Crystal & Space group & System & Functional & Remark & ω_max(Γ) [cm-1] \\
\hline
potassium metaaluminate & Pna2_1, orthorhombic & - & HSE06 & without LO-TO splitting & 916 \\
CdMg3S3Se & Pmm2, orthorhombic & - & PBEsol & without LO-TO splitting & 376 \\
ScZrPd6 & P4/mmm & - & PBEsol & without LO-TO splitting & 213 \\
mercury phosphide HgP2 & P6_3/mmc, hexagonal & - & r²SCAN+D3(BJ) & without LO-TO splitting & 541 \\
MgZn3S2Se2 & Cmm2, orthorhombic & - & r2SCAN & without LO-TO splitting & 353 \\
Zn2SeTe & R3m, rhombohedral & - & PBEsol & without LO-TO splitting & 225 \\
Mg2V2O7 & P-1 & -3% biaxial strain in the (010) plane & r2SCAN & without LO-TO splitting & 1057 \\
Hf-W-Pd compound Hf2WPd & P4/mmm, tetragonal & - & BEEF-vdW & without LO-TO splitting & 167 \\
vanadium tantalum germanide VTaGe4 & C2/m, monoclinic & under 10 GPa & HSE06 & without LO-TO splitting & 290 \\
Pt4Pd3Al & I4/mmm & - & PBEsol & without LO-TO splitting & 260 \\
Ni-Cu-Bi compound NiCuBi2 & P-3m1, trigonal & - & PBEsol & without LO-TO splitting & 204 \\
barium strontium zinc nitride BaSrZnN2 & I4mm, tetragonal & - & PET-OMat-S (machine-learned potential) & without LO-TO splitting & 648 \\
In5NP2As2 & R3m, rhombohedral & -2.4% isotropic strain within the (0001) plane & vdW-DF3-opt1 & without LO-TO splitting & 495 \\
C3IN & P21/m & - & BEEF-vdW & without LO-TO splitting & 2256 \\
K2RuO2Cl4 & I4/mmm, tetragonal & - & r²SCAN+D3(BJ) & without LO-TO splitting & 909 \\
titanium gallium boride Ti2GaB6 & R-3m, rhombohedral & - & PBEsol & without LO-TO splitting & 940 \\